Computed values

When tin platinum germanide (SnPt<sub>3</sub>Ge<sub>2</sub>) [P6/mmm] is calculated with MS0, the ΔH<sub>f</sub> is -0.28 eV per atom.

When TlCdRhBr6 [P312] is calculated with rMS-RPBEl, the ΔH<sub>f</sub> is -0.62 eV per atom.

When CdIn2S4 [P-42m] is calculated with PET-OMat-S (machine-learned potential), the ΔH<sub>f</sub> is -0.60 eV per atom.

We ran MACE-MPA-0 (machine-learned potential) on lanthanum cobalt bismuth arsenide (La<sub>2</sub>Co<sub>4</sub>Bi<sub>3</sub>As) [Amm2] and found that its ΔH<sub>f</sub> is -0.30 eV per atom.

When Co2PtNiAl2 [P4mm] is calculated with DFT-r2SCAN, the ΔH<sub>f</sub> is -0.39 eV per atom.

We ran mBEEF on cobalt palladium phosphide (CoPdP) [P4/nmm] (remark: doubtful: it includes the strain energy of another functional's geometry) and found that its ΔH<sub>f</sub> is -0.55 eV per atom.

We ran optB86b-vdW on In<sub>4</sub>Ga<sub>2</sub>As<sub>3</sub>Sb<sub>3</sub> [P3m1] (remark: doubtful: it includes the strain energy of another functional's geometry) and found that its ΔH<sub>f</sub> is -0.08 eV per atom.

We ran PET-MAD-S 1.6 (machine-learned potential) on alpha-ZrSi [Pnma] and found that its ΔH<sub>f</sub> is -1.00 eV per atom. When it is measured, the formation enthalpy is -37 kcal/mol (FeB type, 298 K).

When B2NP [P-4m2] is calculated with DFT-PBEsol, the ΔH<sub>f</sub> is -0.38 eV per atom.

When lanthanum cobalt germanide (La<sub>2</sub>CoGe) [R3m] is calculated with PET-OMat-S (machine-learned potential), the ΔH<sub>f</sub> is -0.46 eV per atom.

When Mg6In2C [P4/mmm] is calculated with DFT-r2SCAN, the ΔH<sub>f</sub> is -0.05 eV per atom.

We ran DFT-r2SCAN on Ag2GeS3TeZn [Cm] and found that its ΔH<sub>f</sub> is -0.38 eV per atom.

When BeZnB [F-43m] is calculated with r²SCAN+SOC, the ΔH<sub>f</sub> is 0.26 eV per atom.

When vanadium telluride (VTe<sub>2</sub>) [P-3m1] is calculated with DFT-HSE06 (remark: doubtful: it includes the strain energy of another functional's geometry), the ΔH<sub>f</sub> is -0.55 eV per atom.

When Na<sub>4</sub>GaICl<sub>4</sub> [C2/m] is calculated with PET-MAD-S 1.6 (machine-learned potential), the ΔH<sub>f</sub> is -1.69 eV per atom.

We ran RPA@r²SCAN on intermetallic HfTiMnRh [P4mm] and found that its ΔH<sub>f</sub> is -0.59 eV per atom.

We ran r²SCAN+rVV10 on titanium vanadium molybdenum nitride (Ti<sub>2</sub>VMoN<sub>2</sub>) [Imm2] and found that its ΔH<sub>f</sub> is -1.09 eV per atom.

We ran DFT-r2SCAN on ordered BaAs<sub>2.25</sub>P<sub>0.75</sub> [P1] and found that its ΔH<sub>f</sub> is -0.78 eV per atom.

When Sn<sub>2</sub>Si<sub>8</sub>GeC [Cm] is calculated with PET-OMat-S (machine-learned potential), the ΔH<sub>f</sub> is 0.18 eV per atom.

We ran DFT-r2SCAN on lithium niobium telluride (Li<sub>3</sub>NbTe<sub>4</sub>) [P-43m] and found that its ΔH<sub>f</sub> is -0.81 eV per atom.

When Fe6SnSi [P4/mmm] is calculated with SOGGA11, the ΔH<sub>f</sub> is -0.11 eV per atom.

We ran rSCAN on intermetallic RhSn<sub>2</sub> [Fm-3m] and found that its ΔH<sub>f</sub> is -0.39 eV per atom.

When Y6Pb3O2 [I4/mmm] is calculated with DFT (LDA), the ΔH<sub>f</sub> is -1.62 eV per atom.

We ran MACE-MPA-0 (machine-learned potential) on silver erbium telluride (AgErTe<sub>2</sub>) [R-3m] and found that its ΔH<sub>f</sub> is -0.85 eV per atom.

When CaMgRh2N2 [Fmmm] is calculated with AM05, the ΔH<sub>f</sub> is -0.52 eV per atom.

We ran DFT-r2SCAN on yttrium tin nitride (Y<sub>2</sub>SnN<sub>2</sub>) [I4/mmm] and found that its ΔH<sub>f</sub> is -1.37 eV per atom.

We ran PET-MAD-S 1.6 (machine-learned potential) on lanthanum aluminum fluoride (LaAlF<sub>6</sub>) [Fm-3m] and found that its ΔH<sub>f</sub> is -4.10 eV per atom.

When ordered In<sub>0.5</sub>Al<sub>0.5</sub>P<sub>0.5</sub>Sb<sub>0.5</sub> [R3m] is calculated with optB86b-vdW (remark: doubtful: it includes the strain energy of another functional's geometry), the ΔH<sub>f</sub> is -0.15 eV per atom.

We ran DFT-HSE06 on AuCuSc2Te4 [I-42m] and found that its ΔH<sub>f</sub> is -0.79 eV per atom.

We ran MACE-MPA-0 (machine-learned potential) on Bi<sub>2</sub>Sb<sub>4</sub>O<sub>8</sub>Se [P-1] and found that its ΔH<sub>f</sub> is -1.31 eV per atom.

We ran DFT-r2SCAN on IrRuSi2 [Pmn21] and found that its ΔH<sub>f</sub> is -0.69 eV per atom.

We ran mBEEF on intermetallic ZrIrPdAl [F-43m] and found that its ΔH<sub>f</sub> is -0.97 eV per atom.